Simulation summary

When a single Os adatom on Mo(110) is calculated with transition-state theory on RPBE with r2SCAN+rVV10's prefactor (remark: the same calculation in r2SCAN+rVV10 missed its lab check on barriers), the rate per path of hopping in the easiest direction (25 °C) is 0.043 s⁻¹, the rate per path of hopping in the easiest direction (100 °C) is 22 s⁻¹, the rate per path of hopping in the easiest direction (250 °C) is 27000 s⁻¹ and the rate per path of hopping in the easiest direction (400 °C) is 1.4e+06 s⁻¹.
We ran all-electron r2SCAN ΔSCF on r2SCAN+rVV10 geometries on an I atom (bonded to Ta; I-Ta 2.71 Å; one of 2 alike) of gaseous tantalum pentaiodide (TaI5) (molecule in isolation) (remark: its lab check passed, but lacked some of these elements) and found that its core-level I 3d5/2 binding-energy shift (relative to I bonded to H in gaseous HI) is -1.77 eV.